Calculated properties

r2SCAN predicts that trigonal strontium copper telluride SrCu$_{2}$Te$_{2}$ [P$\bar{3}$m1] has a total magnetic moment per atom of 0.00 μB/atom.
DD-RSH-CAM with spin-orbit coupling gives monoclinic Li$_{7}$Si$_{2}$O$_{6}$(AsO$_{4}$) [Cm] a calculated E$_{g}$^dir − E$_{g}$ (DD-RSH-CAM) of 0.06 eV.
r2SCAN gives orthorhombic cobalt aluminum silicide Co$_{3}$Al$_{2}$Si$_{2}$ [Cmmm] an elastic shear modulus of 108 GPa and an elastic modulus of 274 GPa.
optB86b-vdW gives orthorhombic SnBrCl [Amm2] an enthalpy of formation of -0.98 eV atom⁻¹.
r2SCAN+U gives rhombohedral iron palladium oxide FePdO$_{2}$ [R$\bar{3}$m] a D$_{calc}$ of 6.87 g/cm³, an energy relative to the most stable decomposition products of 65 meV/atom and a density of states at the Fermi energy of 0.13 per eV per atom.
r2SCAN gives rhombohedral barium protactinium oxide Ba$_{2}$Pa$_{2}$O$_{7}$ [R$\bar{3}$m] an enthalpy of formation of -3.02 eV atom⁻¹.
HSE06 gives rhombohedral PdBrCl [R$\bar{3}$] a calculated band gap of 2.26 eV.
r2SCAN predicts that rhombohedral Mn$_{2}$Cr$_{4}$Te$_{7}$Se [R3m] has an enthalpy of formation of -0.55 eV atom⁻¹.